Computed values

Si-substituted Pbca Hf₀.₅Zr₀.₅O₂ (antipolar orthorhombic), Si/(all cations) = 6.25%, in-plane cell vectors of the polar phase's (001) plane scaled by -2% biaxial strain, own orientation of lowest energy, one special quasi-random Hf₁₅Zr₁₅Si₂O₆₄ cell / r2SCAN+rVV10 / effective coordination number of O: 3.2 / mean bond distance of O to its bonded neighbours: 2.085 Å
a-InGaZnO (In:Ga:Zn = 3:1:2), In atom (neighbours O at 2.13, 2.22, 2.24, 2.27 and 2.48 Å; H at 1.74 Å; nearest metal Zn at 3.16 Å; 1.74 Å from the defect) at interstitial H (charge -1; as H on metal; nearest metals In at 1.7 Å, In at 3.1 Å, In at 3.3 Å, Ga at 3.6 Å and Zn at 3.7 Å) / HSE06 ΔSCF on r2SCAN geometries (remark: not checked against measurements; a learned potential made the glass; usually not the lowest form at this charge; without the cell's charged background, about 0.2 eV higher per unit of positive charge) / core-electron binding energy shift ΔCEBE of In 3d from the In mean in the defect-free film: -0.24 eV
Br⁻ formation from gaseous SbOBr₃ by electron-induced ion-pair dissociation, leaving a rearranged SbOBr₂⁺ fragment / PBE0-D3(BJ)//ωB97X-D3(BJ) (remark: not checked against measurements) / thermodynamic threshold (T = 0 K): 7.68 eV
H at an interstitial site in amorphous In-Ga-Zn oxide (In:Ga:Zn = 2:3:1 at. ratio), structure 2, 174 atoms per cell / DD-PBE0 + transition-state theory with r2SCAN prefactors (remark: a learned potential made the glass; the activation energy is too high, to judge by measurements) / log10 of the defect diffusivity in cm²/s, charge +1, 100 °C: -21.3 / log10 of the defect diffusivity in cm²/s, charge +1, 200 °C: -17.1 / log10 of the defect diffusivity in cm²/s, charge +1, 300 °C: -14.4 / log10 of the defect diffusivity in cm²/s, charge +1, 400 °C: -12.5
ferroelectric LiNbO₃ (space group R3c), Ta on the Nb site (Ta_Nb), atoms exchanged with reservoirs of the pure elements / HSE06 (remark: a hybrid suits this metal reservoir poorly; not checked against measurements) / formation energy ΔE_f with the Fermi level at the center of the bandgap: -0.70 eV / favoured charge state with the Fermi energy at the middle of the band gap: 0.00 e / energy of formation for net charge +4 with the electron chemical potential at the VBM: -5.33 eV / energy of formation for net charge 0 with the electron chemical potential at the VBM: -0.70 eV
amorphous SiO₂ surface model (OH coverage = 4.1 nm⁻²), band of the antisymmetric C-H stretch of CH3 bonded to O (4 modes per cell) at the reacting site after the step O-H* + Si(nPr)(OMe)3 → O-Si(nPr)(OMe)2* + MeOH, cell area 1.5 nm² / PBEsol (remark: not checked against measurements; one small patch, and a learned potential made the glass; the product may have lower forms) / infrared band strength per cell for out-of-plane polarisation: 12 km/mol
In adatom on suspended graphene containing a divacancy (DV) / rev-vdW-DF2 on r2SCAN+rVV10 geometries (remark: not checked against measurements; leaving the opening costs more) / permeation barrier across the sheet, referenced to the lowest-energy site: 0.67 eV
the gas-phase insertion Al(CH3)2Cl + SiH2 → Al(SiH2CH3)(CH3)Cl / ωB97M-V//ωB97X-D3(BJ) / 298 K reaction enthalpy: -208.3 kJ mol⁻¹ / Δ_rG(100 °C, 1 bar): -152.9 kJ mol⁻¹ / Δ_rG(200 °C, 1 bar): -137.7 kJ mol⁻¹ / Δ_rG(300 °C, 1 bar): -122.5 kJ mol⁻¹ / Δ_rG(400 °C, 1 bar): -107.4 kJ mol⁻¹
wurtzite-type GaN with lanthanum substituted on 33.3% of the cation sites, (0001) growth plane, +1% biaxial strain, disorder represented by a single quasi-random Ga₃₂La₁₆N₄₈ supercell / r2SCAN+rVV10 / cell volume normalized per cation site: 28.43 Å³ / c/a ratio: 1.577 / mean internal coordinate u: 0.3849 / average in-plane stress (positive = tensile, negative = compressive): 1.8 GPa
the reaction HN(CH3)2* → N(CH3)2* + H* on N/Ti-terminated TiN(100) / RPBE//rev-vdW-DF2 / activation energy from the adsorbed reactant: 1.15 eV / transition-state energy referenced to the vapor-phase reactant: 0.96 eV
hydroxylated anatase TiO2(001), with 4.7 terminal OH per nm², reaction O-H* + TiCl4 → O-TiCl3* + HCl (first ligand exchange), 1.28 nm² cell / rev-vdW-DF2//r2SCAN+rVV10 (remark: r2SCAN+rVV10 missed its lab check on barriers; other bonds change too) / TS energy vs. separated reactants: -0.43 eV / reverse activation energy from the adsorbed products: 0.06 eV
bare Cu(100), ordered monolayer of the alkyne C6H10 (R-C≡CH → RCC* + ½ H2, R = butyl), 5.26 molecules per nm², 2 per cell / optB88-vdW on rev-vdW-DF2 geometries (remark: this kind of calculation missed its lab check; such changes were mostly too negative; noisy by about 0.05 eV) / ΔΦ: -1.92 eV
freestanding (1̄11)-oriented monoclinic Hf₀.₅Zr₀.₅O₂ (P21/c) thin film with a thickness of 3 cation layers, plane-by-plane Hf/Zr ordering, uncovered surfaces / r2SCAN+rVV10 (remark: not checked against measurements) / surface formation energy (mean of both faces): 1.43 J/m^2 / excess energy over the monoclinic bulk crystal (space group P21/c): 652.5 meV per cation / size of the vacuum-level shift from one face to the other: 0.01 eV
pristine NiSi(010) in the Pnma setting with b as the smallest lattice parameter, C atom (in C5H5; bonded to H and 2 C, and to Si of the surface) of reacted MgCp2 (split into C5H5Mg (on Ni) and C5H5 (on Ni and Si)), surface coverage 0.89 nm⁻² / r2SCAN ΔSCF on r2SCAN+rVV10 geometries (remark: its lab check passed, but had no case like this; the thin slab distorts; the surface is metastable, as it has a lower form; other products may be lower) / C 1s core-level binding energy relative to E_F (calibrated against one experimental peak): 284.33 eV
a-InGaO (In:Ga = 1:1), O atom (bonded to 2 Ga; 3.32 Å from the defect) at an O vacancy holding one H (charge -1; as H on metal; the missing O was bonded to 3 In; nearest metals In at 1.6 Å, In at 2.1 Å, Ga at 3.1 Å, In at 3.5 Å and In at 3.6 Å) / HSE06 on r2SCAN geometries (remark: such values missed their lab check; a learned potential made the glass; it may ionize in a larger cell; metals trap two of the electrons, and in HSE06 such forms are almost never as stable as charge +1) / ¹⁷O quadrupole coupling constant (C_Q): 5.48 MHz
the reaction chain-C6* → 2 CCC* on Al/Ni-terminated NiAl(110), chain-C6: a chain of bare carbon atoms / optB88-vdW//rev-vdW-DF2 (remark: the same calculation in rev-vdW-DF2 missed its lab check) / activation energy from the adsorbed reactant: 1.44 eV
hexagonal TaB₂ / TASK (remark: not checked against measurements) / ρ₀λ product along a (constant mean free path approximation): 5.89 ×10⁻¹⁶ Ω m² / c-axis ρ₀λ figure of merit in the constant-mean-free-path approximation: 5.52 ×10⁻¹⁶ Ω m² / directionally averaged resistivity–mean free path product, constant-λ approximation: 5.76 ×10⁻¹⁶ Ω m²
chlorine-terminated silicon (111) with one Si-Cl bond per top-layer atom, etch step (*Si)3SiCl + HF(g) → (*Si)3SiF + HCl(g) (HF replacing Cl), 1.15 nm² surface cell / transition-state theory on HSE06-D3(BJ)//r2SCAN+rVV10 with a CCSD(T) cluster correction (remark: r2SCAN+rVV10 missed its lab check on barriers; a higher saddle may lie on the way) / log₁₀ of the barrier-crossing rate (s⁻¹ per free site) from the gas phase at 25 °C and 1 Torr: -24.0 / log₁₀ of the barrier-crossing rate (s⁻¹ per free site) from the gas phase at 250 °C and 1 Torr: -12.5 / log₁₀ of the barrier-crossing rate (s⁻¹ per free site) from the gas phase at 600 °C and 1 Torr: -6.3 / log₁₀[k(25 °C)/s⁻¹] for reaction from the adsorbed complex: -17.2
a-GaZnO (Ga:Zn = 1:1), Zn atom (bonded to 4 O at 1.93 to 2.04 Å), quenched structure 1, no defects / r2SCAN (remark: such values missed their lab check; a learned potential made the glass) / electric quadrupole interaction constant C_Q(⁶⁷Zn): 16.3 MHz / asymmetry η_Q of the quadrupole coupling tensor: 0.85
R-type H-MoTe₂ homobilayer undergoing interlayer translation from AbA BcB to AbA CaC registry, under 8 GPa of vertical compressive stress, atomic planes lettered upward, capitals mark anions / LDA (remark: not checked against measurements) / 2D stiffness coefficient C11 of a single layer: 96.5 N/m / 2D stiffness coefficient C12 of a single layer: 20.2 N/m
bare W(110), bis(ethylcyclopentadienyl)ruthenium adsorbed on a full inhibitor layer of trimethoxy(propyl)silane (bound by Si(nPr)(OMe)3 → SiC5H13O2* + CH2O* + ½ H2; 2.0 per nm²), less one molecule per cell,, 1.48 nm² cell / r2SCAN+rVV10 (remark: not checked against measurements; the reference layer relaxed to a lower form) / molecular ΔE_ads (negative for binding): -1.87 eV
isolated neutral O–I atom pair, lowest-lying electronic state obtained / scalar-relativistic r2SCAN / E_HOMO at R = 0.2 Å: -2.45 eV / E_HOMO at R = 0.25 Å: -2.60 eV / E_HOMO at R = 0.3 Å: -3.01 eV / E_HOMO at R = 0.35 Å: -3.90 eV / E_HOMO at R = 0.4 Å: -4.30 eV / E_HOMO at R = 0.45 Å: -3.91 eV
baddeleyite-type HfO₂, Y on the Hf site (Y_Hf), most stable configuration of each charge state / DD-r2SCAN (remark: not checked against measurements) / lowest of the three principal elastic dipole components, charge -1, Fermi level pinned to the VBM (positive = lattice dilation): 7.4 eV / elastic dipole tensor, middle principal component, q = -1, E_F at VBM, positive if the defect expands the lattice: 9.5 eV / elastic dipole tensor, max. principal value (q = -1, E_F at VBM, > 0 for expansion): 14.0 eV
a-InGaZnO (In:Ga:Zn = 1:1:4), O atom (bonded to 1 Ga and 2 Zn; to 1 In, 1 Ga and 2 Zn without the defect; 2.83 Å from the defect) at an O vacancy holding one H (charge -1; as H on metal; the missing O was bonded to 1 In and 2 Zn; nearest metals Zn at 1.9 Å, Zn at 1.9 Å, In at 2.5 Å, Zn at 3.0 Å and Ga at 3.1 Å) / LAK on r2SCAN geometries (remark: such values missed their lab check; a learned potential made the glass; metals trap two of the electrons, and in HSE06 such forms are almost never as stable as charge +1; includes a lasting rearrangement of the glass) / ¹⁷O quadrupole coupling constant (C_Q): 3.67 MHz